* a parallel bilayer of CdI2-type ZnCl2 on HfS2 in AbC BcA stacking, sites lettered from the bottom, anions in capitals, strained to a common lattice: HSE06-D3(BJ) on r²SCAN+rVV10 geometries (remark: not checked against measurements) ΔV (top vacuum − bottom vacuum) 34.1 mV
* PtSSe on HfS2 with the S plane at the interface (S-Pt-Se upward), AbC BcA stacking, stacking listed bottom to top, anions in uppercase, layers strained to a common in-plane lattice constant: optB86b-vdW (remark: not checked against measurements) ΔV (top vacuum − bottom vacuum) 676.0 mV, interlayer shear frequency ωS in the rigid-layer model 12.3 1/cm, out-of-plane rigid-layer mode frequency 29.1 1/cm
* bilayer of GaSe-type GaInS2 (S-In-Ga-S from the bottom) on PtSe2 in AbC AccA stacking, stacking listed bottom to top, anions in uppercase, layers strained to a common in-plane lattice constant: rev-vdW-DF2 (remark: not checked against measurements) ΔV (top vacuum − bottom vacuum) 409.3 mV, interlayer shear frequency ωS in the rigid-layer model 16.1 1/cm, out-of-plane rigid-layer mode frequency 26.1 1/cm
* PtSe2/MgCl2 heterostructure (PtSe2 bottom, MgCl2 top), layers parallel, midway between AbC AbC and AbC BcA stacking, stacking listed bottom to top, anions in uppercase, layers strained to a common in-plane lattice constant: optB86b-vdW (remark: not checked against measurements) ΔV (top vacuum − bottom vacuum) 173.4 mV